We ran rev-vdW-DF2 on B in place of one Ru atom 0.8 Å below the stepped Ru(10-15) surface (remark: this method missed its lab check on pure metals) and found that its B-on-Ru defect formation energy E_f (chemical potentials: gas-phase BH3 − 3/2 H2 for B, elemental solid for Ru) is -0.45 eV and its segregation energy relative to the equivalent site 3.9 Å below the surface (negative if this site is favored) is -1.33 eV.

When the electron-impact fragmentation of SiF(NH3) gas into the cation Si(NH3)⁺ and the atomic anion F⁻ is calculated with CCSD(T)//ωB97X-D3(BJ) (remark: not checked against measurements), the thermodynamic threshold energy at 0 K is 8.95 eV.

We ran r2SCAN on an O atom (bonded to 4 In; 2.27 Å from the defect) at an O vacancy holding two H (charge +2; as one H on metal and a hydroxyl; the missing O was bonded to 4 In and 1 Zn; nearest metals Zn at 2.0 Å, In at 2.3 Å, In at 2.6 Å, In at 2.7 Å and In at 2.8 Å) in a-InZnO (In:Zn = 5:1) (remark: such values missed their lab check; a learned potential made the glass) and found that its ¹⁷O C_Q is -1.81 MHz and its η (EFG) is 0.71.

We ran r2SCAN on an ordered alloy with germanium at a site fraction x = 1/32 on the silicon sublattice of elemental silicon (Si) in Fd-3m (Si31Ge (I-43m), uncharged cell, pure shear stress on (111) along [11-2], other stresses zero) and found that its length of the most stretched Si–Ge bond at 34.1% shear strain is 2.472 Å, its length of the most stretched Si–Ge bond at 35% shear strain is 2.475 Å, its length of the most stretched Si–Ge bond at 38.5% shear strain is 2.489 Å and its length of the most stretched Si–Ge bond at 42% shear strain is 2.513 Å.

When polar orthorhombic HfO2 whose cation sites are 6.25% Al and 6.25% Y, with 3.12% of the O sites vacant to compensate (unstressed, a single quasi-random Hf28Al2Y2O62 supercell, uniform P reversal in which polar and spacer layers trade places) is calculated with HSE06 on r²SCAN+rVV10 geometries (remark: the polar phase is strongly distorted), the theoretical bandgap (at the transition state) is 5.58 eV.

When an In atom (with a share of the trapped electrons; neighbours O at 2.08, 2.16, 2.24 and 2.35 Å; nearest metal Ga at 2.70 Å; 2.13 Å from the defect) at an O vacancy holding one H (charge -1; as H on metal; the missing O was bonded to 3 Ga; nearest metals Ga at 1.4 Å, In at 2.1 Å, Zn at 2.4 Å, Ga at 3.3 Å and Ga at 3.4 Å) in a-In–Ga–Zn–O with cation ratio In:Ga:Zn = 1:3:2 is calculated with r²SCAN ΔSCF (remark: not checked against measurements; a learned potential made the glass; metals trap two of the electrons, and in HSE06 such forms are almost never as stable as charge +1; without the cell's charged background, about 0.2 eV higher per unit of positive charge), the In 3d chemical shift in binding energy, referenced to the average of all In sites in the defect-free film is -0.23 eV.

We ran r²SCAN+rVV10 on Lu-doped antipolar orthorhombic Pbca HfO2 with 6.25% Lu on the cation sites and 1.56% charge-compensating O vacancies on the O sites (cell and ions relaxed to zero stress, single Hf30Lu2O63 SQS cell) (remark: not checked against measurements) and found that its ΔE relative to the polar Pca2_1 phase is -15.3 meV per formula unit.

We ran HSE06 (partly with r²SCAN force constants) + T-matrix on interstitial hydrogen (H_{i}) in wurtzite beryllium monoxide (charge state +1) (remark: not checked against measurements; the defect's scattering is probably a little low; a weak resonance can come from the cell's size; rough, as an atom is too loosely held to be harmonic) and found that its ν_res for phonon scattering is 4.4 THz.